First-principles data

| formula | system | theory | remark | result |
|---|---|---|---|---|
| H atom transfer from adsorbed CH3C(CH)CH3 to the Al-terminated Al3Ti(110) surface, leaving CH3C(C)CH3* | - | optB88-vdW//rev-vdW-DF2 | not checked against measurements | reaction energy (each species adsorbed separately) 0.12 eV |
| glassy Al2O3 | reaction Al-O + HBr → Al-Br + H-O of one molecule with one Al-O bond, one representative bond of length 1.91 Å between the attacked Al (bound to 5 O) and the departing O (bound to 4 Al, at 91°, 92° and 156° to the bond) | r2SCAN+rVV10 | this method missed its lab check on reaction energies; a learned potential made the glass; other bonds change too; the search is unsure in glasses with a metal; the molecule falls apart with no barrier; the attacked bond doesn't fully break | reaction energy (from the free gas and the empty glass, negative if favourable) 3.04 eV |
| reaction of Mo(acac)2* with H* to form Mo(acac)* and Hacac* on the Mo(321) surface | Hacac: acetylacetone (enol), acac: acetylacetonate | rev-vdW-DF2 | this method puts whole depositions too far uphill | reaction energy (each species adsorbed separately) 0.52 eV |
| H-terminated Si(100)-(2×1) (one H per dimer atom) | etch step (*Si)2(*SiH)SiH + HCl(g) → (*Si)2SiHCl + *SiH2 (HCl breaking the Si-Si dimer bond; doped with As; As in place of a subsurface Si, two bonds from the site), computational cell spanning 1.18 nm² in the surface plane | r2SCAN+rVV10 | not checked against measurements; a state is metallic, and so sensitive to the k-mesh; for very heavy doping, and the dopant's effect is uncertain by about 0.1 eV | reaction energy (from the separated reactants to the product) -0.83 eV |
| the reaction Sc(acac)* + H* → Sc* + Hacac* on Al/Sc-terminated Al3Sc(111) | Hacac: acetylacetone (enol), acac: acetylacetonate | rev-vdW-DF2 | this method puts whole depositions too far uphill | reaction energy (each species adsorbed separately) 2.52 eV |
| amorphous MoO3 with 4.1 OH per nm² (a model of molybdenum's native oxide) | reaction OH* + BuSH → SBu* + H2O (BuSH = butanethiol), 1.46 nm² cell | optB88-vdW//r2SCAN+rVV10 | not checked against measurements; one patch of a glass that a learned potential made | reaction energy (from the separated reactants to the adsorbed products) -0.16 eV; reaction energy (from the separated reactants to the separated products) 1.00 eV; reaction energy (from the separated reactants to the separated products, with the surface annealed) 0.79 eV; desorption energy of the gaseous product 1.16 eV |
| H-covered Si(001)-2×1 with unrebonded SB steps | reaction H* + H* → H2(g) (recombinative desorption) at two neighbouring atoms of a step's edge (Si-H and Ge-H), 4.73 nm² cell | RPBE//r2SCAN+rVV10 | not checked against measurements; a state with two lone dangling bonds may have a lower, spin-polarized form | reaction energy (to the adsorbed products, before desorption) 1.90 eV |
| surface reaction between WCl5* and BH2* giving WCl4* and BH2Cl* on tungsten (110) | - | rev-vdW-DF2 | this method puts whole depositions too far uphill | reaction energy (each species adsorbed separately) -0.05 eV |
| dissociation of adsorbed AlH(CH3)Cl into adsorbed AlH(CH3) and an adsorbed Cl atom on Al-terminated γ-TiAl(110) | - | RPBE//rev-vdW-DF2 | this method puts whole depositions too far uphill | reaction energy (each species adsorbed separately) 0.16 eV |
| dissociation of adsorbed HCHO into adsorbed HCO and H on Ru(10-15) | - | rev-vdW-DF2 | not checked against measurements | reaction energy (each species adsorbed separately) -0.52 eV |
| the reaction SiCl4* → SiCl3* + Cl* on Co(0001) | - | optB88-vdW//rev-vdW-DF2 | not checked against measurements | reaction energy (each species adsorbed separately) -1.60 eV |
| bond scission in adsorbed SiH2I yielding SiH2* + I* on the Ni/Si termination of NiSi(010) (Miller indices for b < a < c) | - | r2SCAN+rVV10//rev-vdW-DF2 | not checked against measurements | reaction energy (each species adsorbed separately) -1.07 eV |
| bond-breaking step that turns adsorbed CH3CH(CH3)NC(CH3)N into adsorbed CH3C(CH3)NC(CH3)N plus hydrogen adatom on Al/Ni-terminated NiAl(110) | - | optB88-vdW//rev-vdW-DF2 | not checked against measurements | reaction energy (each species adsorbed separately) 0.76 eV |
| clean TiN(100) surface | reaction [C6H6N]* + MoOF4 → F* + [C6H6N]MoOF3* at a full inhibitor layer of aniline (bound by aniline → C6H6N* + ½ H2; 4.5 per nm²), cell footprint 1.78 nm² | r2SCAN+rVV10 | not checked against measurements; in the adsorbed product the ligand only bridges to the surface; other bonds change too | reaction energy (from the separated reactants to the adsorbed products) -2.56 eV |
| Ti(CH3)Cl_ad → Ti(CH3)_ad + Cl_ad on TiSi2(021) (C49 phase, Si termination, axes b > c > a) | - | rev-vdW-DF2 | this method puts whole depositions too far uphill | reaction energy (each species adsorbed separately) 0.25 eV |
| hydroxylated monoclinic ZrO2(-111), with 4.5 bridging OH per nm² | reaction MoCl5 → MoCl4* + Cl* at a full inhibitor layer of (dimethylamino)trimethylsilane (bound by SiMe3(NMe2) + H* → SiC3H9* + C2H7N; 3.0 per nm²), less one molecule per cell,, 1.33 nm² cell | r2SCAN+rVV10 | not checked against measurements; other bonds change too | reaction energy (from the separated reactants to the adsorbed products) -1.89 eV |
| amorphous Si3N4 with 4.3×10¹⁴ cm⁻² NH2 and 4.3×10¹⁴ cm⁻² NH | reaction [C5H9O2]* + Mo(CO)6 → [C5H9O2]Mo(CO)5* + CO at a full inhibitor layer of pivalic acid (bound by tBuCOOH + NH2* → C5H9O2* + NH3; 3.4 per nm²), cell footprint 1.16 nm² | ωB97M-V//r2SCAN+rVV10 | not checked against measurements; its edge-sharing tetrahedra may be unusually reactive; one patch of a glass that a learned potential made; the slab has a lower form | reaction energy (from the separated reactants to the adsorbed products) 1.12 eV; reaction energy (from the separated reactants to the separated products) 1.17 eV |
| reaction cyclo[CH2CH2CH2CH2CH2CH2]* → cyclo[CH2CH2CH2CH2CH2CH]* + H* on Si-terminated hexagonal MoSi2(10-11) | - | optB88-vdW//rev-vdW-DF2 | not checked against measurements | reaction energy (each species adsorbed separately) -0.21 eV |
| NH2/OH/NH-terminated amorphous Si2N2O (1.7, 3.4 and 3.4 groups/nm², respectively) | reaction O-H* + B2H6 → O-BH2* + BH3* + H2 (with further changes of bonds), cell footprint 1.18 nm² | HSE06-D3(BJ)//r2SCAN+rVV10 | not checked against measurements; its edge-sharing tetrahedra may be unusually reactive; one patch of a glass that a learned potential made; other bonds change too; the slab has a lower form | reaction energy (from the separated reactants to the separated products) -0.27 eV |
| OH* dissociation to H* and O* on the Co/Si-terminated CoSi(100) surface | - | RPBE//rev-vdW-DF2 | not checked against measurements | reaction energy (each species adsorbed separately) 0.38 eV |
| Cu native-oxide surrogate, Cu2O(100) with 5.6 bridging OH per square nanometer | reaction Ru(chd)(CO)3 → C9H7O3Ru* + H* (by C-H scission; Ru(chd)(CO)3 = tricarbonyl(1,3-cyclohexadiene)ruthenium), cell footprint 1.43 nm² | r2SCAN+rVV10 | not checked against measurements | reaction energy (from the separated reactants to the adsorbed products, with the surface annealed) -0.46 eV |
| the reaction SiI3N(CH3)2* → SiI2N(CH3)2* + I* on Si-terminated Mo3Si(110) | - | RPBE//rev-vdW-DF2 | not checked against measurements; an adsorbate has partly split | reaction energy (each species adsorbed separately) -1.76 eV |
| dissociation of adsorbed SiF3 into adsorbed SiF2 and F on Rh(211) | - | rev-vdW-DF2 | not checked against measurements | reaction energy (each species adsorbed separately) 0.36 eV |
| the reaction SiCl3F* → SiCl3* + F* on Ru/Si-terminated CsCl-type RuSi(110) | - | RPBE//rev-vdW-DF2 | not checked against measurements | reaction energy (each species adsorbed separately) -0.37 eV |